gaseous phosphoryl chloride (POCl3), P atom (bonded to O and 3 Cl), in the isolated-molecule limit by RPBE ΔSCF on r2SCAN+rVV10 geometries → P 2p3/2 binding energy (referenced to the vacuum level, calibrated to one measured line) 140.67 eV, phosphorus 2p3/2 core-electron binding energy shift (ΔCEBE) from P bonded to 3 H in gaseous PH$_3$ 3.63 eV
NiAl(110) (clean surface), P atom (bonded to 2 Ni and 2 Al of the surface) of reacted PCl3 (split into P (on Al and Ni) and 3 × Cl (on Al and Ni)), coverage = 1.08/nm2 by RPBE ΔSCF on r2SCAN+rVV10 geometries (remark: its lab check passed, but had no case like this; other products may be lower) → P 2p3/2 core-electron binding energy (CEBE) from E$_F$ on a scale anchored to one measured line 127.98 eV
gaseous phosphorus trichloride (PCl3), P atom (bonded to 3 Cl), in the isolated-molecule limit by RPBE ΔSCF on r2SCAN+rVV10 geometries → P 2p3/2 binding energy (referenced to the vacuum level, calibrated to one measured line) 139.63 eV, phosphorus 2p3/2 core-electron binding energy shift (ΔCEBE) from P bonded to 3 H in gaseous PH$_3$ 2.59 eV
bare Cu(111), P atom (bonded to 4 Cu of the surface) of reacted PCl3 (split into P (on Cu) and 3 × Cl (on Cu)), coverage 1.14 per nm² by r2SCAN ΔSCF on r2SCAN+rVV10 geometries (remark: its lab check passed, but had no case like this; other products may be lower) → P 2p3/2 core-electron binding energy (CEBE) from E$_F$ on a scale anchored to one measured line 127.75 eV
hydroxylated m-HfO$_2$($\bar{1}$11) with terminal and bridging OH coverages of 2.3 and 2.3 nm⁻², P atom (in C4H10O3P; bonded to 3 O and C) of reacted BuPO3H2 (split into C4H10O3P (on Hf) and H (on O)), coverage = 0.76/nm2 by PBEsol ΔSCF on r2SCAN+rVV10 geometries (remark: its lab check passed, but had no case like this; other products may be lower) → P 2p3/2 core ionization energy (relative to the vacuum level of the surface with no adsorbate, calibrated using one experimental peak) 138.08 eV
gaseous phosphorus trifluoride (PF3), P atom (bonded to 3 F), in the isolated-molecule limit by PBEsol ΔSCF on r2SCAN+rVV10 geometries → P 2p3/2 binding energy (referenced to the vacuum level, calibrated to one measured line) 141.62 eV, phosphorus 2p3/2 core-electron binding energy shift (ΔCEBE) from P bonded to 3 H in gaseous PH$_3$ 4.58 eV
hydroxylated monoclinic ZrO2(-111), with 4.5 bridging OH per nm², P atom (in C4H10O3P; bonded to 3 O and C) of reacted BuPO3H2 (split into C4H10O3P (on Zr) and H (on O)), coverage 0.75 per nm² by r2SCAN ΔSCF on r2SCAN+rVV10 geometries (remark: its lab check passed, but had no case like this; other products may be lower) → P 2p3/2 core ionization energy (relative to the vacuum level of the surface with no adsorbate, calibrated using one experimental peak) 137.82 eV
InP(110) (clean surface), surface P atom (bonded to H and 3 In; 0.4 Å below the adsorbate-free surface's top heavy atom) beside reacted HBr (split into Br (on In) and H (on P)), coverage = 0.68/nm2 by r2SCAN ΔSCF on r2SCAN+rVV10 geometries (remark: its lab check passed, but had no case like this; other products may be lower) → P 2p3/2 core ionization energy (relative to the vacuum level of the surface with no adsorbate, calibrated using one experimental peak) 134.20 eV, P 2p3/2 CLS relative to the substrate component 0.88 eV, P 2p3/2 initial-state shift vs. the substrate line 0.49 eV, P 2p3/2 XPS shift due to final-state effects, measured from the substrate's own peak 0.39 eV